Calculated properties

Compound, Symmetry, Case, Method, Remark, Result, measured
V2MoS5Te, P3m1, fixed W2MoS5Te cell, HSE06+D3(BJ), -, net magnetization 0.24 μB per atom, -
LuInSi2O7, C2, -, PBEsol, without LO-TO splitting, ω_max(Γ) 1084 1/cm, -
Li2ThSnSe4, P2/m, -, r2SCAN, -, min. Li–1NN distance 2.851 Å; longest Li–X distance (X = first-shell neighbor) 2.958 Å, -
PtSi2, Cmce, fixed NiSi2 cell, r2SCAN, -, intrinsic resistivity at 300 K 20.2 micro-ohm cm, -
SnSi4C, Imm2, -, HSE06, -, E_f 0.39 eV per atom, -
Na2BaS2, I4/mmm, -, PET-OMat-S (machine-learned potential), -, B_0 35 GPa, -
manganese tetraboride, Pnnm, -, PBEsol+DMFT, -, highest long-lived on-site d-electron moment in the paramagnetic (PM) phase 0.444 Bohr magnetons; largest instantaneous d-electron local moment 1.787 Bohr magnetons; quasiparticle mass renormalization 1.849, -
Ni4CuAl3, P4/mmm, -, r2SCAN, -, average volume per atom 11.5 Å³ per atom, -
CsCl-type CaPd, Pm-3m, -, PBEsol, -, average DOS within approximately ±0.4 eV of the Fermi level 0.376 states/eV per atom, -
TiPtSSe3, Pm, +0.75% isotropic strain within the (100) plane, r²SCAN+D3(BJ), -, theoretical direct band gap 0.546 eV, -
MgPt2Ni, Cmmm, -, r2SCAN, -, minimum optical phonon frequency ω_min at the Γ point (imaginary modes negative) 66.40 1/cm, -
LaTiTaO6, P-31c, -, evGW@r²SCAN, -, theoretical direct band gap 6.708 eV, -
Pt4ZnCuAl2, Cmmm, -, HSE06, -, B_0 205 GPa, -
Al4AsSb3, Pmm2, -, PET-OMat-S (machine-learned potential), -, B_0 52 GPa, -
ε-bismuth oxide, Pccn, +1.5% isotropic strain within the (100) plane, DD-r²SCANH, -, theoretical band gap E_g 3.97 eV, unstrained Bi2O3 (α): band gap = 2.85 eV (indirect)
Ag2B2TeSe3, C2, -, r2SCAN, -, direction-averaged hole mass m_h (harmonic mean) 0.287 m_0; maximum phonon frequency at Γ (simulation cell) 576.2 1/cm, -
Rb2CsKAg4S4, C2/m, +2% biaxial strain in the (100) plane, CHGNet 0.3.0 (machine-learned potential), -, strain energy per atom 4.285 meV per atom; avg. in-plane stress (+ = tension) 1.166 GPa, -
VSb4, C2/c, -, PET-OMat-S (machine-learned potential), without LO-TO splitting, ω_max(Γ) 242 1/cm, -
ordered PbSe0.8Te0.2, R-3m, -, PBEsol, -, average volume per atom 29.3 Å³ per atom, -
Cd2HgZnS4, P-4m2, -, PBEsol, -, direction-averaged hole mass m_h (harmonic mean) 0.225 m_0; arithmetic mean of the Voigt and Reuss shear moduli 19.98 GPa; polycrystalline Young's modulus (Hill) 54.37 GPa; elastic stiffness coefficient c11 96.88 GPa; elastic stiffness coefficient c12 38.48 GPa, -
ordered GeS1.5Se0.5, P-3m1, -, rVV10, -, B_0 40 GPa, -
Hg4MgS5, R-3m, -, MACE-MPA-0 (machine-learned potential), -, average volume per atom 21.1 Å³ per atom, -
LuAgS2, C2, -, mBJ, -, electron band mass 0.54 m_0, -
Cd2HgSe3, Cc, -0.75% isotropic strain within the (001) plane, HSEsol, -, average volume per atom 27.8 Å³ per atom, -
KBaSb, F-43m, -, PBEsol, -, low-frequency dielectric constant 9.8, -
RbCdSbBr3Cl3, P1, -1.6% [100] uniaxial strain, HSE06, -, theoretical direct band gap 3.971 eV, -
ordered Mg0.25Hg0.75S, I-42m, -, WC, doubtful: it includes the strain energy of another functional's geometry, E_f -0.51 eV per atom, -
Sr2CaSnTe2Se2, P2/m, -, r2SCAN, -, average volume per atom 32.3 Å³ per atom, -
Sr2CaTe3, P-3m1, -, PBEsol, -, low-frequency dielectric constant 11.9, -
ordered Mg0.75Hg0.25S, P-43m, "(110) biaxial strain, ε_∥ = +3%, ε_⊥ = 0", vdW-DF-cx, -, strain energy per atom 16.34 meV per atom; avg. in-plane stress (+ = tension) 3.460 GPa, -
NbRuMo, P3m1, -, r2SCAN, -, average DOS within approximately ±0.2 eV of the Fermi level 1.188 states/eV per atom; Fermi-surface average of v_F 3.877 10⁵ m/s; intraband plasma frequency ω_p (isotropic average) 6.633 eV; free-carrier plasma energy in the ab plane 6.384 eV; c-axis Drude plasma frequency 7.105 eV; direction-averaged ρλ 5.866 10⁻¹⁶ Ω m², -
Er2PdAg, P4/mmm, -, HSE06, doubtful, minimum optical phonon frequency ω_min at the Γ point (imaginary modes negative) 66.36 1/cm, -